compound & space group & system & theory & remark & volume [Å³/atom] \\
\hline
Ca$_{2}$SeS$_{2}$ & C2/m & - & PET-MAD-S 1.6 (machine-learned potential) & - & 24.0 \\
Cs$_{5}$CuO$_{2}$Te & P4/mmm & - & r2SCAN+D3(BJ)-ATM & - & 37.2 \\
Al$_{4}$HfTiO$_{10}$ & Amm2 & - & MACE-MPA-0 (machine-learned potential) & - & 10.9 \\
NaTlS & P3m1 & - & DFT (PBEsol) & - & 26.4 \\
Ge$_{5}$SSe$_{3}$Te & R3m & - & HSEsol+SOC & - & 22.5 \\
LuTaS$_{4}$ & C2/c & [001] axis strained uniaxially by +1% & DFT (r2SCAN) & - & 21.1 \\
Zn$_{4}$Si$_{3}$GeN$_{8}$ & P1 & at 6 GPa & DFT (PBEsol) & - & 10.2 \\
Ag$_{4}$Sn & C2/m & - & PET-MAD-S 1.6 (machine-learned potential) & doubtful & 18.7 \\